First-principles data

ZrO2 (polar orthorhombic Pca2₁) doped with Ca on 6.25% of the cation sublattice and charge-balanced by vacancies on 3.12% of O sites, (001) film, ε_xx = ε_yy = 0%, single SQS cell (Zr30Ca2O62), lowest unconstrained switching pathway found, 32 f.u. switched by r2SCAN (remark: not checked against measurements; the polar phase is strongly distorted) → energy barrier for polarization reversal 57.3 meV per formula unit
HfO2 (polar orthorhombic Pca2₁) doped with Sr on 6.25% of the cation sublattice and charge-balanced by vacancies on 3.12% of O sites, (111) epitaxial film, biaxial strain of -2%, alloy modelled by one Hf30Sr2O62 SQS, spatially uniform switching where the spacer layers turn polar and the polar layers turn into spacers by PBEsol (remark: not checked against measurements) → energy barrier for polarization reversal 71.2 meV per formula unit, energy of the polarization-reversed state with respect to the starting state, for a fixed dopant arrangement 63.6 meV per formula unit, P_s = ΔP/2 along the c axis 47.7 μC cm⁻²
wurtzite ZnO with La on 8.33% of the cation sites and compensating vacancies on 4.17% of the cation sites, stress-free, one quasi-random Zn42La4O48 cell, lowest unconstrained path found for polarization reversal in 48 formula units by r2SCAN (remark: not checked against measurements) → energy barrier for polarization reversal 55.2 meV per formula unit
polar orthorhombic (Pca21) Hf0.5Zr0.5O2, (011) film at -2% biaxial strain, one quasi-random Hf16Zr16O64 cell, uniform polarization reversal through the tetragonal structure by r2SCAN+rVV10 (remark: not checked against measurements) → energy barrier for polarization reversal 57.5 meV per formula unit, P_s = ΔP/2 along the c axis 57.9 μC cm⁻², spontaneous polarization in the film thickness direction 41.7 μC cm⁻²
polar Pca2₁ ZrO2 with cation-site Gd and anion-site F fractions of 12.5% and 6.25% respectively, fully relaxed, one Zr28Gd4O60F4 SQS, uniform shift-across (SA) switching path through Pbcm, O passing through the cation planes by r2SCAN (remark: not checked against measurements) → energy barrier for polarization reversal 133.9 meV per formula unit, energy of the polarization-reversed state with respect to the starting state, for a fixed dopant arrangement 4.5 meV per formula unit, P_s = ΔP/2 along the c axis 64.3 μC cm⁻²
Ce-doped polar orthorhombic HfO2 (Pca2₁) with Ce on 12.5% of cation sites, (001) film, ε_xx = ε_yy = +2%, single SQS cell (Hf28Ce4O64), lowest unconstrained switching pathway found, 32 f.u. switched by r2SCAN (remark: not checked against measurements; the path passes a structure below both polar states) → energy barrier for polarization reversal 10.4 meV per formula unit
HfO2 in the polar orthorhombic (Pca2₁) phase with anion-site N (3.12%) and compensating vacancies on 1.56% of the O sites, Hf32O61N2 supercell of a (111) film at 0% biaxial strain, uniform switching path through Pbcm with oxygen crossing the cation planes by r2SCAN (remark: not checked against measurements) → energy barrier for polarization reversal 194.6 meV per formula unit, energy of the polarization-reversed state with respect to the starting state, for a fixed dopant arrangement 21.5 meV per formula unit, P_s = ΔP/2 along the c axis 68.6 μC cm⁻²
polar orthorhombic (Pca21) HfO2 with uncompensated vacancies on 1.56% of the O sites, (001) film at 0% biaxial strain, Hf32O63 cell, uniform polarization reversal through the tetragonal structure by r2SCAN+rVV10 (remark: not checked against measurements) → energy barrier for polarization reversal 85.9 meV per formula unit, energy of the polarization-reversed state with respect to the starting state, for a fixed dopant arrangement 0.0 meV per formula unit, P_s = ΔP/2 along the c axis 54.6 μC cm⁻²
polar orthorhombic (Pca21) Hf0.5Zr0.5O2 with S on 1.56% of the anion sites, stress-free, one quasi-random Hf16Zr16O63S cell, uniform polarization reversal through the tetragonal structure by PBEsol (remark: not checked against measurements) → energy barrier for polarization reversal 68.4 meV per formula unit, energy of the polarization-reversed state with respect to the starting state, for a fixed dopant arrangement 1.4 meV per formula unit, P_s = ΔP/2 along the c axis 56.5 μC cm⁻²
Pca2₁ Hf0.5Zr0.5O2 with Ba on 3.12% and W on 3.12% of the cation sites, fully relaxed, one Hf15Zr15BaWO64 SQS, uniform shift-across (SA) switching path through Pbcm, O passing through the cation planes by r2SCAN (remark: not checked against measurements) → energy barrier for polarization reversal 145.6 meV per formula unit, energy of the polarization-reversed state with respect to the starting state, for a fixed dopant arrangement 3.2 meV per formula unit, P_s = ΔP/2 along the c axis 69.7 μC cm⁻²
polar orthorhombic (Pca21) ZrO2 with Mg on 6.25% of the cation sites and Nb on 12.5% of the cation sites, stress-free, one quasi-random Zr26Nb4Mg2O64 cell, uniform polarization reversal with oxygen crossing the cation planes, through Pbcm by HSE06 on r2SCAN+rVV10 geometries (remark: not checked against measurements) → energy barrier for polarization reversal 159.2 meV per formula unit
(Sr, Hf)-codoped w-GaN with Sr on 8.33% and Hf on 8.33% of cation sites, zero external stress, single Ga40Sr4Hf4N48 SQS cell, concerted ferroelectric switching via layered hexagonal geometry by r2SCAN (remark: not checked against measurements) → energy barrier for polarization reversal 390.6 meV per formula unit, energy of the polarization-reversed state with respect to the starting state, for a fixed dopant arrangement 20.1 meV per formula unit, P_s = ΔP/2 along the c axis 122.7 μC cm⁻²